With BEEF-vdW, we obtain for Co2 Hf1 Zn1 Zr1 (space group C2, no. 5) a volume of 15.8 Å³ per atom.
Calculations on K1 Na1 Sc1 Se4 Y1 (space group P2/m, no. 10) with SOGGA yield a hole mass (harmonic mean over directions) of 0.383 m_e.
Calculations on Mg2CdZnTe4 (space group I-4) with GGA-PBEsol yield an elastic constant C13 of 34.57 GPa, an elastic constant C33 of 52.19 GPa, an elastic constant C44 of 19.92 GPa, a Poisson's ratio (Hill average) of 0.341, a longitudinal speed of sound in a polycrystal of 3.538 km/s and a transverse speed of sound in a polycrystal of 1.737 km/s.
Calculations on Ba2 K1 O6 Re1 (space group Fm-3m, no. 225) with SCAN yield an electron effective mass of 0.90 electron masses.
Calculations on CaZnSi (space group P63/mmc) with MS-PBEl yield a formation energy of -0.39 eV per atom.
Calculations on ordered Rb0.5Na0.5GeH3 (space group Pm, no. 6) with LDA yield a volume of 14.5 Å³ per atom.
Calculations on Br6 Cs1 Hf1 Rb1 (space group I-4, no. 82) with r²SCAN (remark: doubtful) yield an electron effective mass of 1.58 electron masses.
With evGW0@r²SCAN, we obtain for Cu2 Ge1 Mg1 Se4 (space group I-42m, no. 121) (uniaxially strained by -3% along [001]) a calculated band gap of 1.01 eV.
Calculations on Al1 Ti1 (space group P21/m, no. 11) with r²SCAN+rVV10+SOC yield a density of states within about 0.2 eV of the Fermi level of 0.911 states/eV per atom.
Calculations on Ba1 O6 S2 (space group R3, no. 146) with rVV10 yield a hole mass (harmonic mean over directions) of 1.780 m_e, a shear modulus (Hill average) of 4.49 GPa, a Young's modulus (Hill average) of 11.11 GPa, an elastic constant C11 of 22.63 GPa and an elastic constant C12 of 16.85 GPa.
Calculations on Na2 Rh1 (space group Fm-3m, no. 225) (at 4 GPa) with HSE (remark: doubtful: a missing or small moment may come from starting with too little spin, or none) yield a magnetic moment of 0.00 μB per atom.
With r²SCAN, we obtain for Al2 Ta1 Zn1 (space group I4/mmm, no. 139) a resistivity from phonons at 300 K (in the basal plane) of 16.10 μΩ cm, a resistivity from phonons at 300 K (along c) of 17.59 μΩ cm, an electron-phonon coupling constant λ of 0.256 and an electrons' mean free path at 300 K of 10.14 nm.
Calculations on Cl4 Cs1 K2 Tl1 (space group P2/m, no. 10) ((001) plane strained biaxially by +1.6%) with OFR2 yield an energy relative to the unstrained cell of 0.821 meV/atom and a mean in-plane stress, positive in tension of 0.317 GPa.
With r²SCAN, we obtain for Co1 Ni1 Rh2 (space group I-4m2, no. 119) (in the unit cell of CoRh2Pt) a lowest optical phonon at the zone centre (negative if imaginary) of 136.4 cm⁻¹.
With HSE06+D3(BJ), we obtain for BrF3 (space group Cmc21) (remark: without LO-TO splitting) a highest zone-center phonon of 688 cm⁻¹.
Calculations on stannite-type CuMn2InSe4 (space group I-42m) (-1.5% biaxial strain in the (001) plane) with SevenNet-0 (machine-learned potential) yield an energy relative to the unstrained cell of 1.338 meV/atom and a mean in-plane stress, positive in tension of -0.573 GPa.